Calculated properties

At the harmonic transition-state theory on rev-vdW-DF2 level, the reaction Ru(chd)(CO)3* → Ru(CO)3* + chd* on Ru(10-15) precovered with 5.9 O per nm² (1.69 nm² cell, chd: 1,3-cyclohexadiene) (remark: this method missed its lab check on clean surfaces' barriers; a ligand is bound by another atom than usual; the layer rearranges into a higher form than its reference, and a lower one may exist; an adsorbed state may be short-lived; the barrier may be far too high, as the path may not begin at the reactant's lowest pose; the search may have missed a lower arrangement of the layer; DFT didn't follow the whole path; may be too fast, as any rise to the separated fragments isn't counted) shows a log10 of the forward rate constant in s⁻¹ (200 °C) of -0.9, a log10 of the forward rate constant in s⁻¹ (300 °C) of 1.8 and a log10 of the forward rate constant in s⁻¹ (400 °C) of 3.7.

According to r2SCAN on r2SCAN+rVV10 geometries, a surface Ti atom (bonded to 5 N and H, and to C of the adsorbate; 0.1 Å below the adsorbate-free surface's top heavy atom) beside the adsorbed product of the step AlMe2* → AlMe* + Me* (earlier: AlMe3 monomer dissociates at its bond to Me) on bare, unpassivated (100) TiN (coverage 0.86 per nm²) (remark: the program warned about the relaxation's electronic state; the product may have lower forms) has a Bader charge of Ti (ground state) of 1.85 e and a Bader charge of Ti (with the core hole, counting its charge) of 1.48 e.

According to rev-vdW-DF2, H2O adsorbed on Si-terminated NiSi2(111) precovered with 15.6 Si per nm² (1.15 nm² cell) has a net Bader charge on the adsorbate of -0.04 e, a work function change on adsorption of 0.06 eV and a highest harmonic wavenumber of the adsorbate of 3653 cm-1.

According to optB88-vdW//rev-vdW-DF2, CH3NH* dissociating to CH2NH* + H* on Al/Cu-terminated θ-CuAl2(101) (remark: not checked against measurements) has a reaction energy (each species adsorbed separately) of 0.52 eV.

At the RPBE on r2SCAN+rVV10 geometries level, one Rh atom on suspended single-layer 1T-ZrS2 with a closest-spaced pair of V_S, one per face (remark: not checked against measurements; the empty opening is metastable; assumes that the spin changes freely; leaving the opening costs more) shows a barrier to pass through the sheet from its deepest site of 1.07 eV.

At the r2SCAN on HSE06 geometries level, C on Si's site next to F on C's site in 4H-SiC (P63mc) (4H polytype, charge +2, spin 1/2, on the hexagonal site of Si and the quasi-cubic site of C, about Cs symmetry, nucleus: C with 4 Si at 1.88 to 1.89 Å, 4.42 Å from the atom with the most spin, mean of 2 alike) shows a net spin on the atom (in its Voronoi cell) of 0.017 electrons.

At the HSE06-D3(BJ)//r2SCAN+rVV10 level, the reaction In(acnac)* + 2 F* → In vacancy + InF2(acnac)(g) (acnac = 4-iminopent-2-en-2-olate) at a top In atom (originally bonded to 6 F) on InF3(01-12) (1.17 nm² cell) (remark: not checked against measurements) shows a desorption energy of the etch product of 4.36 eV.

At the r²SCAN level, an O atom (bonded to 3 In; 2.80 Å from the defect) at an O vacancy holding one H (charge +1; as H on metal; the missing O was bonded to 4 In; nearest metals In at 2.1 Å, In at 2.2 Å, In at 2.2 Å, In at 2.4 Å and In at 3.8 Å) in amorphous In-Zn oxide (In:Zn = 5:1) (remark: such values missed their lab check; a learned potential made the glass; includes a lasting rearrangement of the glass) shows a quadrupole coupling C_Q of ¹⁷O of 6.19 MHz and a field-gradient asymmetry η of 0.30.

At the HSE06 level, one B atom replacing C in the vicinity of the SiO2/4H-SiC(11-20) interface (2.2 Å into the 4H-SiC from interface 1) (remark: one site in one model; includes a wider rearrangement of the stack; this method missed its lab check) shows a transition level above valence band of 4H-SiC (+2/+1) of 0.00 eV and a transition level above valence band of 4H-SiC (+1/-1) of 1.12 eV.

At the RPBE//r2SCAN+rVV10 level, the reaction O-Si(OEt)3* + H2O2 → O-Si(OEt)2(OOH)* + EtOH (co-reactant's ligand exchange; following O-H* + Si(OEt)4 → O-Si(OEt)3* + EtOH; the grafted Si is bonded to one O of the surface) on low-cristobalite SiO2(101) carrying 4.9 single (Q³) SiOH groups per 100 Å² (1.63 nm² cell) (remark: r2SCAN+rVV10 missed its lab check on barriers; a lower path may exist) shows an activation barrier (largest rise from a minimum to a saddle) of 1.42 eV, a transition-state energy (relative to the separated reactants) of 1.32 eV, a reverse barrier (largest rise from a minimum to a saddle) of 1.42 eV and an overall barrier (largest rise from any state to a later one, desorption included) of 1.42 eV.

At the RPBE//rev-vdW-DF2 level, CH2OH* → CH2* + OH* on Al-terminated NiAl(100) shows an activation barrier from the adsorbed reactant of 0.50 eV.

According to DD-PBE0 on HSE06 geometries, the germanium-germanium pair (GeZr–GeZr) in monoclinic zirconia (P21/c, #14) (charge +1, spin 1/2, about Ci symmetry, nucleus: Zr with 7 O at 2.03 to 2.44 Å, 3.92 Å from the atom with the most spin, mean of 2 alike) (remark: the isotropic part lacks core polarization) has an axial ⁹¹Zr hyperfine coupling b (A∥ = a + 2b) of -0.31 MHz.

At the HISS level, a single O vacancy in the near-interface region of an amorphous Al2O3/(-201)-oriented β-Ga2O3 structure (6.0 Å into the β-Ga2O3 from interface 1) (remark: one site in one model; a metastable level in HSE06; the same calculation in HSE06 missed its lab check) shows a transition level above valence band of β-Ga2O3 (+2/+1) of 4.33 eV and a transition level above valence band of β-Ga2O3 (+1/0) of 3.60 eV.

At the r²SCAN level, an O atom (bonded to 1 In and 2 Ga; 3.34 Å from the defect) at an O vacancy (charge +2; the missing O was bonded to 1 In, 1 Ga and 1 Zn; nearest metals Zn at 2.5 Å, In at 2.8 Å, Ga at 2.9 Å, Ga at 3.2 Å and Zn at 3.3 Å) in amorphous In-Ga-Zn oxide (In:Ga:Zn = 1:2:1) (remark: such values missed their lab check; a learned potential made the glass) shows a quadrupole coupling C_Q of ¹⁷O of 5.30 MHz and a field-gradient asymmetry η of 0.81.

At the LC-ωPBE-D3(BJ)/SMD//B3LYP-D4 level, the aqueous-phase hydrolysis of the In-P linkage by H3O⁺ in the In(OH)2(H2O)-PH2 cluster representing InP (3 further explicit waters, etchant at 1 mol/L, hydrolysis) (remark: this method missed its lab check; the change with temperature is unreliable; the metal has fewer neighbors than in many solids, so may react far more easily than its film; the metal may hold too few waters; ωB97M-V's barriers on metals are below measured ones) shows a log10 of the Eyring rate per bond in s⁻¹ (80 °C, 1 mol/L of etchant) of 2.7 and a log10 of the Eyring rate per bond in s⁻¹ (160 °C, 1 mol/L of etchant) of 4.7.

At the PBEsol + non-self-consistent spin-orbit coupling on rescaled r2SCAN geometries level, a freestanding 0.66 nm (112) film of NbP (niobium phosphide) (I41md, #109) (6 atomic layers, unlike faces with the top one Nb-terminated, with 3.4 H atoms/nm² adsorbed in an ordered layer on the top face, 300 K, current along [11-1]) (remark: not checked against measurements) shows a ballistic conductance per width of 1.96 G₀/nm, a ballistic conductance per cross-sectional area of 0.233 ×10¹⁵ S/m², a ratio to the bulk's ballistic conductance per area of 6.62 and a ratio to the bulk's conductivity (at the same constant relaxation time) of 4.10.

At the r2SCAN+rVV10 level, the reaction Al-O + HBr → Al-Br + H-O of one molecule with one Al-O bond in amorphous Al3O3N (at one 1.76 Å bond picked as typical, with the attacked Al bonded to 2 O and 2 N, and the leaving O to 3 Al at angles of 93° and 137° to the bond) (remark: barely checked against measurements; a learned potential made the glass; other bonds change too; probably about 0.2 eV too low, to judge by coupled cluster on molecules; the search is unsure in glasses with a metal; the attacked bond doesn't fully break) shows a transition-state energy (relative to the free gas and the empty glass) of 4.70 eV and an activation barrier (from the molecule's lowest state beside the bond) of 0.19 eV.

According to PBEsol + non-self-consistent spin-orbit coupling on rescaled r2SCAN geometries, a freestanding 3.11 nm (10-10) film of Re (rhenium) (P63/mmc, #194) (26 atomic layers, both faces Re-terminated and cut 0.80 Å above the next layer, 300 K, current along [1-210]) (remark: not checked against measurements) has a ballistic conductance per width (Fermi level shifted by -0.2 eV) of 36.3 G₀/nm, a ballistic conductance per width (Fermi level shifted by -0.1 eV) of 33.5 G₀/nm, a ballistic conductance per width (Fermi level shifted by +0.1 eV) of 34.8 G₀/nm and a ballistic conductance per width (Fermi level shifted by +0.2 eV) of 34.3 G₀/nm.

According to HSE06 ΔSCF on r2SCAN+rVV10 geometries, a C atom (in C8H10O2Ru; bonded to 2 H, C and Ru; one of 2 alike) of the adsorbed product of the step Ru(dmbd)(CO)3 → Ru(dmbd)(CO)2* + CO (dmbd = 2,3-dimethylbutadiene) on OH-terminated m-HfO2(-111) (terminal OH: 2.3 nm⁻², bridging OH: 2.3 nm⁻²) (coverage 0.76 per nm²) (remark: its lab check passed, but had no case like this; the product may have lower forms) has a core-level C 1s binding energy (from the vacuum level of the adsorbate-free surface, calibrated to one measured line) of 288.63 eV.

At the rev-vdW-DF2 level, the reaction CH3NHCH* → CH3NHC* + H* on Co/Si-terminated CoSi2(110) (remark: this method missed its lab check) shows an activation barrier from the adsorbed reactant of 0.92 eV.

At the HSE06 level, the lithium-lithium pair (LiMg–LiMg) in MgO (magnesium oxide) (charge -1, spin 1/2, about C2v symmetry, nucleus: Mg with 6 O at 2.07 to 2.13 Å, 2.13 Å from the atom with the most spin, mean of 2 alike) (remark: HSE06, which gave the structure, may spread the hole too far) shows a quadrupole coupling eQVzz/h of ²⁵Mg of 3.30 MHz, a field-gradient asymmetry η of 0.11, a net spin on the atom (in its Voronoi cell) of -0.005 electrons, a net s spin on the atom (in its PAW sphere) of -0.001 electrons, a net p spin on the atom (in its PAW sphere) of -0.001 electrons and a net d spin on the atom (in its PAW sphere) of -0.001 electrons.

At the PBEsol ΔSCF on r2SCAN+rVV10 geometries level, a C atom (in C6H18HfN3; bonded to 3 H and N; one of 6 alike) of the adsorbed product of the step N-H* + Hf(NMe2)4 → N-Hf(NMe2)3* + HNMe2 on NH2/H-terminated AlN(10-10) (one NH2 on each top-layer Al, one H on each top-layer N) (coverage 1.08 per nm²) (remark: not checked against measurements; the product may have lower forms) shows a core-level C 1s binding-energy shift (relative to C bonded to 3 H and N in gaseous Hf(NMe2)4, a mean over 8 such atoms) of -1.51 eV.

At the LAK on r2SCAN geometries level, ZnO (P63mc) with Nb on 1.39% of the Zn sites (5.9×10²⁰ cm⁻³) (periodic array of neutral dopants, at the undoped r2SCAN lattice, site symmetry m, no spin-orbit coupling) (remark: the same calculation in HSE06 missed its lab check; another form is close in energy, and other methods may prefer it) shows an optical effective mass along c (undoped host with as many electrons in rigid bands) of 0.458 m_e and an optical effective mass perpendicular to c (undoped host with as many electrons in rigid bands) of 0.475 m_e.

At the r2SCAN+rVV10//rev-vdW-DF2 level, MoH2Cp2 adsorbed on Mo(110) (remark: the same calculation in rev-vdW-DF2 missed its lab check; an adsorbate's ring lies on the surface, and has nearly left its metal; some starts fell apart, so it may be short-lived) shows an adsorption energy (negative if bound) of -5.03 eV and a formation energy (against Mo(s), CH4(g) and H2(g)) of 8.15 eV.